rev-vdW-DF2 gives solid Nb(C2H6Se)Cl5 (C2H6Se has SMILES C[Se]C) (molecular crystal, space group Cmc21, 2 formula units per primitive cell) a ⟨Nb–Cl⟩ of 2.333 Å, a ⟨Nb–Se⟩ of 2.856 Å, a closest intermolecular Cl···H contact of 2.76 Å, a shortest intermolecular Cl···Cl distance of 3.39 Å and a closest intermolecular Cl···C contact of 3.76 Å.